First-principles data

In₂GaAlAs₄ (P3m1, #156) was studied in HSE06 hybrid DFT, where its theoretical energy band gap equals 0.72 eV. KNa4CuO2Se (P4/mmm) (+3% uniaxial strain along [001]) was studied in HSEsol, where its theoretical energy band gap equals 2.62 eV. Within r2SCAN+rVV10, HfSnPtS₆ (P3m1, #156) is found to have a theoretical energy band gap of 1.02 eV. Within HSE06 hybrid DFT, Al₅P₂As₃ (I-4m2, #119) (biaxially strained by -1% in the (110) plane) is found to have a theoretical energy band gap of 2.01 eV. MgCu₂VTe₄ (I-42m, #121) (lattice fixed to that of MgCu₂SnTe₄) was studied in HSE06 hybrid DFT, where its theoretical energy band gap equals 0.00 eV. Within optPBE-vdW, Zr4HfGa (P4/mmm) is found to have a theoretical energy band gap of 0.00 eV. BaSr₃S₄ (P4/mmm, #123) (at 2 gigapascals) was studied in r2SCAN0, where its theoretical energy band gap equals 4.14 eV. MgZnO2 (P-6m2) was studied in CAM-B3LYP, where its theoretical energy band gap equals 6.06 eV. Experiment gives Mg0.5Zn0.5O (alloy) a band gap of 4.5 eV (film, metastable solid solution). RbBrF₂ (P6₃/mmc, #194) (biaxially strained by +2% in the (0001) plane) was studied in HSE06 hybrid DFT, where its theoretical energy band gap equals 4.70 eV. Within mBJ, Al₂Se₃ (Imm2, #44) is found to have a theoretical energy band gap of 2.39 eV. Experiment gives Al2Se3 (defect wurtzite, P63mc) a band gap of 3.1 eV (300 K). CrB-type YGe (Cmcm) (-1.2% uniaxial strain along [100]) was studied in HSE06 hybrid DFT, where its theoretical energy band gap equals 0.00 eV. As measured, unstrained YGe (Cmcm) has a band gap of 0 eV (metallic, no gap). LaRu₂SiGeN (I4mm, #107) was studied in r2SCAN+rVV10+SOC, where its theoretical energy band gap equals 0.00 eV.